Crystal & Space group & System & Theory & Result \\
\hline
La₅SbTe₄ & #87 & spin-orbit: if heavy & Eliashberg theory (on r²SCAN's linear response, with PBEsol's spin-orbit correction) & r2SCAN superconducting transition temperature from isotropic Eliashberg theory including any spin-orbit correction 0.0 K; Tc (anisotropic Eliashberg, r2SCAN, any SOC correction included) 0.0 K; electron-phonon coupling constant λ 0.35; Allen-Dynes logarithmic average frequency ωln (r2SCAN, any SOC correction included) 10.1 meV; γ (r2SCAN, with SOC correction if any) 19.80 mJ/(mol K²); λ⟨ω²⟩ (r2SCAN, with any SOC correction) 45 meV² \\
NaNb3O6 & Immm & (100) surface & r²SCAN & vacuum work function 3.70 eV \\
InGa₂Te₃ & #12 & - & r²SCAN+rVV10 & κL along a at 300 K (BTE, r2SCAN) 1.59 W m-1 K-1; κL along b at 300 K (r2SCAN, phonon BTE) 7.62 W m-1 K-1; r2SCAN BTE lattice thermal conductivity along c at 300 K 1.96 W m-1 K-1; phonon mean free path at 50% cumulative lattice thermal conductivity at 300 K (BTE, r2SCAN) 48.9 nm; mean κ_lat at 300 K with no phonon–isotope scattering (r2SCAN phonon BTE) 4.00 W m-1 K-1; relative weight of four-phonon processes in the scattering of heat-conducting phonons at 300 K (r2SCAN Boltzmann transport) 10.0 % \\
La₂GeAs(101) surface & #63 & - & r²SCAN & specific surface energy 0.71 J/m^2 \\